## ScCoCsTe$_{3}$ in Cmcm, orthorhombic
r²SCAN results
formation energy per atom: -1.02 eV atom⁻¹

## antiperovskite AlLa$_{3}$N
r2SCAN+rVV10 results
formation energy per atom: -0.91 eV atom⁻¹

## VCrO$_{3}$ in Ibca, orthorhombic
r2SCAN+U results
formation energy per atom: -2.42 eV atom⁻¹

## AuNa$_{3}$S$_{2}$ in R$\bar{3}$c, rhombohedral
r²SCAN results
formation energy per atom: -1.06 eV atom⁻¹